[RPBE//rev-vdW-DF2] an adlayer of CN on Si-terminated Mo3Si(110), 1.35 nm² cell (remark: not checked against measurements; lies above a mixture of thinner and denser layers in rev-vdW-DF2): mean formation energy per adsorbate (3.0 per nm², against CH4(g), NH3(g) and H2(g)) = 3.06 eV
[r2SCAN+rVV10//rev-vdW-DF2] C49-TiSi₂(021) slab (bulk axes a < c < b) with a layer of C adatoms on its Si-terminated surface, slab area 1.36 × 10⁻¹⁴ cm² per cell (remark: not checked against measurements): mean formation energy per adsorbate (0.7 per nm², against CH4(g) and H2(g)) = 1.38 eV, mean formation energy per adsorbate (2.2 per nm², against CH4(g) and H2(g)) = 1.37 eV, mean formation energy per adsorbate (3.7 per nm², against CH4(g) and H2(g)) = 1.37 eV, mean formation energy per adsorbate (5.9 per nm², against CH4(g) and H2(g)) = 1.80 eV, mean formation energy per adsorbate (7.4 per nm², against CH4(g) and H2(g)) = 1.91 eV
[RPBE//rev-vdW-DF2] adlayer of CHC on the Al-terminated (110) surface of Al₃Ta, slab area 1.4 × 10⁻¹⁴ cm² per cell (remark: not checked against measurements; the surface itself rearranges; at best metastable in rev-vdW-DF2; may be far too high, as forms that rebuild the surface were set aside): mean formation energy per adsorbate (8.6 per nm², against CH4(g) and H2(g)) = 4.07 eV
[RPBE//rev-vdW-DF2] CH adlayer on the Ni/Si-terminated NiSi(010) surface (b < a < c), slab area 1.16 × 10⁻¹⁴ cm² per cell (remark: not checked against measurements): mean formation energy per adsorbate (0.9 per nm², against CH4(g) and H2(g)) = 1.23 eV, mean formation energy per adsorbate (3.5 per nm², against CH4(g) and H2(g)) = 1.28 eV, mean formation energy per adsorbate (5.2 per nm², against CH4(g) and H2(g)) = 1.48 eV, mean formation energy per adsorbate (6.9 per nm², against CH4(g) and H2(g)) = 1.64 eV
[optB88-vdW//rev-vdW-DF2] an adlayer of atomic N on Hf/N-terminated HfN(100), 1.03 nm² cell (remark: not checked against measurements; the program warned about an electronic state): mean formation energy per adsorbate (1.0 per nm², against N2(g)) = 0.19 eV
[optB88-vdW//rev-vdW-DF2] an adlayer of CH on Si-terminated CoSi2(111), 1.12 nm² cell (remark: not checked against measurements; the surface itself rearranges; lies above a mixture of thinner and denser layers in rev-vdW-DF2): mean formation energy per adsorbate (3.6 per nm², against CH4(g) and H2(g)) = 1.68 eV, mean formation energy per adsorbate (5.4 per nm², against CH4(g) and H2(g)) = 1.57 eV
[optB88-vdW//rev-vdW-DF2] adlayer of MoCp on Mo(321), slab area 1.67 × 10⁻¹⁴ cm² per cell (remark: not checked against measurements; a forced packing, past saturation): mean formation energy per adsorbate (4.8 per nm², against Mo(s), CH4(g) and H2(g)) = 4.91 eV
[RPBE//rev-vdW-DF2] Rh(111) with an adlayer of I atoms, slab area 1.01 × 10⁻¹⁴ cm² per cell: mean formation energy per adsorbate (7.0 per nm², against I2(g)) = -1.14 eV, mean formation energy per adsorbate (7.9 per nm², against I2(g)) = -0.91 eV, mean formation energy per adsorbate (8.9 per nm², against I2(g)) = -0.62 eV
[RPBE//rev-vdW-DF2] an adlayer of atomic Al on Al/Ru-terminated RuAl(110), 1.01 nm² cell (remark: not checked against measurements): mean formation energy per adsorbate (1.0 per nm², against Al(s)) = -0.63 eV, mean formation energy per adsorbate (3.9 per nm², against Al(s)) = -0.70 eV, mean formation energy per adsorbate (5.9 per nm², against Al(s)) = -0.73 eV, mean formation energy per adsorbate (7.9 per nm², against Al(s)) = -0.77 eV, mean formation energy per adsorbate (8.9 per nm², against Al(s)) = -0.72 eV, mean formation energy per adsorbate (9.9 per nm², against Al(s)) = -0.69 eV
[rev-vdW-DF2] adlayer of CH₃O on Si-terminated PtSi(011) (axes b < a < c), slab area 1.58 × 10⁻¹⁴ cm² per cell (remark: not checked against measurements; the surface itself rearranges; at best metastable in rev-vdW-DF2; may be far too high, as forms that rebuild the surface were set aside): mean formation energy per adsorbate (8.9 per nm², against CH4(g), H2O(g) and H2(g)) = 0.18 eV
[r2SCAN+rVV10//rev-vdW-DF2] CH₂CHCH₂ adsorbed on Co/Si-terminated CoSi(100), slab area 1.17 × 10⁻¹⁴ cm² per cell (remark: not checked against measurements; a forced packing, past saturation; the slab's lower magnetic state isn't used): mean formation energy per adsorbate (7.7 per nm², against CH4(g) and H2(g)) = 3.66 eV
[RPBE//rev-vdW-DF2] I adlayer on the Si-terminated NbSi₂(10-12) surface, slab area 1.53 × 10⁻¹⁴ cm² per cell (remark: not checked against measurements; the surface itself rearranges): mean formation energy per adsorbate (6.5 per nm², against I2(g)) = -0.95 eV, mean formation energy per adsorbate (7.8 per nm², against I2(g)) = -0.69 eV